Calculated properties

We ran DFT (PBEsol) on rutile-phase TiO2 with 1 substitutional Hf on the Ti sublattice per 8-formula-unit supercell ((110)-oriented film under 0% biaxial strain, space group C2/m, axes of the ideal rutile cell with a ≤ b, single domain, 0 K, constant strain) (remark: the same calculation in r2SCAN+rVV10 missed its lab check; for one orientation of the dopants; undoped rutile TiO2 comes out much too soft) and found that its lowest principal static permittivity is 152, its middle principal static permittivity is 242 and its highest principal static permittivity is 338.
We ran RPBE ΔSCF on r2SCAN+rVV10 geometries on a surface Ru atom (bonded to O and 9 Ru, and to In of the adsorbate; 1.2 Å below the adsorbate-free surface's top heavy atom; one of 3 alike) beside intact adsorbed InMe3 on (0001) face of ruthenium with 25% of its hcp hollows filled by oxygen in a 2×2 superstructure (adsorption density 0.99 nm⁻²) (remark: its lab check passed, but had no case like this; at best metastable, as a reacted form is lower) and found that its core-level Ru 3d5/2 binding energy (from the Fermi level, calibrated to one measured line) is 280.05 eV and its core-level Ru 3d5/2 binding-energy shift (relative to the substrate's own line) is 0.06 eV.
When the reaction Pt(CH2CHCH)* → Pt* + CH2CHCH* on Si-terminated PtSi(011) (axes b < a < c) is calculated with optB88-vdW//rev-vdW-DF2 (remark: this method puts whole depositions too far uphill), the reaction energy (each species adsorbed separately) is -0.01 eV.
When SiHF_ad → SiF_ad + H_ad on TiSi2(021) (C49 phase, Si termination, axes b > c > a) is calculated with r2SCAN+rVV10//rev-vdW-DF2 (remark: not checked against measurements), the reaction energy (each species adsorbed separately) is -0.52 eV.
We ran RPBE//rev-vdW-DF2 on Ta(C2H5)I4 adsorbed on Al-terminated Al3Ta(110) (remark: the same calculation in rev-vdW-DF2 missed its lab check) and found that its formation energy (against Ta(s), CH4(g), HI(g) and H2(g)) is -1.34 eV.
We ran rev-vdW-DF2//r2SCAN+rVV10 on the reaction [C2H6N]* + RuCp2 → C5H5* + [C2H6N]Ru(C5H5) (RuCp2 = bis(cyclopentadienyl)ruthenium) at a full inhibitor layer of bis(dimethylamino)dimethylsilane (bound by SiMe2(NMe2)2 → SiC4H12N* + C2H6N*; 1.1 per nm²) on clean TiN (100) facet (1.78 nm² periodic slab model) (remark: not checked against measurements; a structure isn't fully relaxed; from a constrained structure, not a true saddle; its electronic state is in doubt) and found that its activation barrier (from the adsorbed state) is 3.64 eV.
We ran HSE06 hybrid DFT on tetragonal Sn3PtBa [I4mm] (crystal structure from r2SCAN) and found that its mean Fermi velocity is 8.54 ×10⁵ m/s.
We ran DD-PBE0 on N_O in amorphous In-Ga oxide (In:Ga = 3:1) (remark: a learned potential made the glass; not checked against measurements, and a related check on crystals missed) and found that its standard deviation over sites of the transition level (+1/-1) is 0.23 eV and its standard deviation over sites of the transition level above valence band (+1/-1) is 0.25 eV.
When an additional H atom in a-Mo2C (1 cell, minimum-energy site, neighbor distances d(Mo) = 1.88, 2.01, 2.11, 2.12 Å, excl. ZPE) is calculated with RPBE on rescaled r2SCAN geometries (remark: not checked against measurements; a learned potential made the glass), the solution energy at the most stable site (per atom, from H2 gas) is 0.03 eV.
When Al3Nb [I4/mmm] (stoichiometric crystal, D022 structure) is calculated with RPBE + transition-state theory with r2SCAN vibrations (remark: the same calculation in r2SCAN missed its lab check on diffusion in compounds; leaves out a mechanism that could be faster; a lower path may exist), the Arrhenius activation energy at 300 °C of the net-transport (not tracer) diffusivity of whole formula units (in the basal plane) is 4.34 eV, the log10 of the net-transport (not tracer) diffusivity of whole formula units in cm²/s at 100 °C (in the basal plane) is -58.3, the log10 of the net-transport (not tracer) diffusivity of whole formula units in cm²/s at 300 °C (in the basal plane) is -37.8 and the log10 of the net-transport (not tracer) diffusivity of whole formula units in cm²/s at 400 °C (in the basal plane) is -32.1.
We ran r2SCAN meta-GGA on Lu-doped wurtzite Ga0.75Sc0.25N with Lu on 8.33% of cation sites (zero pressure, one Ga32Sc12Lu4N48 SQS) (remark: not checked against measurements) and found that its lattice constant a is 3.322 Å and its lattice constant c is 5.213 Å.
We ran r2SCAN meta-GGA on an O atom (bonded to 4 Ga; to 3 Ga without the defect; 2.08 Å from the defect) at an O vacancy (charge +2; the missing O was bonded to 3 Ga; nearest metals Ga at 1.8 Å, Ga at 2.1 Å, Ga at 2.3 Å, In at 2.8 Å and Ga at 3.3 Å) in a-In–Ga–Zn–O with cation ratio In:Ga:Zn = 1:4:1 (remark: such values missed their lab check; a learned potential made the glass; includes a lasting rearrangement of the glass) and found that its quadrupole coupling C_Q of ¹⁷O is -1.64 MHz and its field-gradient asymmetry η is 0.74.